Calculated properties

cubic Ga₃AlP₄ in P-43m, cubic, Siᵢ, an ordered alloy
functional: DD-RSH-CAM
remark: a lower state may be missing; the guest may have taken a host atom's site; a charge may not be stable; a further charge may be stable; this method missed its lab check
minimum stable charge state: -2 e

rearranged bare C54-TiSi₂(001) carrying 0.6 adsorbed F per nm², 1.57 nm² cell
functional: r2SCAN+rVV10
remark: a rebuilt layer, which a real surface needn't reach; from a provisional projection
pre-modification mean ICOHP of intact back-bonds to Si and Ti at surface Ti sites that receive 1 added F: -1.90 eV
ICOHP averaged over the intact back bonds from surface Ti carrying 1 added F to its Si and Ti neighbors, after modification: -1.86 eV

AlEt3 adsorbed on fluorinated anatase TiO2(101), with 5.2 terminal F and 5.2 bridging F per nm², coverage 0.86 per nm², intact
functional: r2SCAN+rVV10
remark: the gap nearly closes, so it's sensitive to the cell and method; at best metastable, as a reacted form is lower in r2SCAN+rVV10
net Bader charge of the adsorbate: 0.98 e
ΔE_vac on adsorption: -1.72 eV
absolute net spin population of the adsorbate from Hirshfeld analysis: 0.98 μB

gas-phase oxidative addition NbHCp2 + NH3 → NbH2(NH2)Cp2
functional: PW6B95-D3(BJ)//ωB97X-D3(BJ)
remark: the same calculation in ωB97M-V missed its lab check on transition metals' reaction enthalpies
enthalpy change of the reaction at 298 K: -40.9 kJ/mol

thermal ALD of Ru on Ru(0001) from Ru(2,3-dimethylbutadiene)(CO)₃, followed by HCHO, doses: 10 Pa for 2 s then 100 Pa for 10 s, with 5 s purges, dmbd: 2,3-dimethylbutadiene
functional: a mean-field microkinetic model on optB88-vdW//rev-vdW-DF2 (worse than guessing on published processes)
remark: this model missed its lab check; the model has no sink for the precursor's carbon, so any that stays limits growth; unlimited, CVD-like growth from an endless supply of gas, with solid C favoured; the precursor alone deposits more if its residues can form a compound
net Ru growth per cycle at 400 °C: 0.64 atoms/nm²

gas-phase protolysis Hf(N(CH3)2)3Cp + HCOOH → Hf(N(CH3)2)3(HCOO) + CpH
functional: PBE0-D3(BJ)//ωB97X-D3(BJ)
remark: the same calculation in ωB97M-V missed its lab check on activation energies; part of the path wasn't followed, so the barrier may be higher
ΔH‡(298 K) relative to separated reactants on the singlet surface: 38.8 kJ/mol

amorphous 1:3:6 indium-gallium-zinc oxide, In atom (bonded to 4 O; 3.06 Å from the defect) at an O vacancy holding one H (charge -1; as H on metal; the missing O was bonded to 4 Zn; nearest metals Zn at 1.6 Å, Zn at 1.8 Å, Zn at 1.8 Å, Zn at 2.3 Å and Zn at 3.1 Å)
functional: LAK on r2SCAN geometries
remark: such values missed their lab check, which had only other elements; a learned potential made the glass; metals trap two of the electrons, and in HSE06 such forms are almost never as stable as charge +1
¹¹⁵In C_Q: 164 MHz

orthorhombic Si₂N₂O in Cmc2₁, orthorhombic, V_Si, in its lowest form at each charge
functional: HSE06
remark: not checked against measurements
V_rel (q = 0): -10.2 Å3
rate of change of formation energy with (001) in-plane biaxial tensile strain at charge 0: 349 meV/%
dE_f/dε (uniaxial stress ∥ [100], tensile ε > 0, q = 0): -4 meV/%